Cu₇Zn₂ (P-62m) by DFT (PBEsol) → density of states within about 0.2 eV of the Fermi level 0.291 states/eV per atom, shear modulus (Hill average) 46.67 GPa, Young's modulus (Hill average) 127.0 GPa, elastic constant C11 248.3 GPa, elastic constant C12 132.3 GPa, elastic constant C13 85.14 GPa
Y₅P₄S (I4/m), (100)-oriented surface, 8.8 Å film by DFT-LDA → density of states within about 0.2 eV of the Fermi level 0.254 states/eV per atom
Pd2NiSb6 (P-31m), (10-10) surface, 5.7 Å film by DFT (PBEsol) (remark: doubtful) → density of states within about 0.2 eV of the Fermi level 0.501 states/eV per atom
Zr2BTe (P63/mmc), (11-20) surface, 9.0 Å film by DFT-LDA → density of states within about 0.2 eV of the Fermi level 0.509 states/eV per atom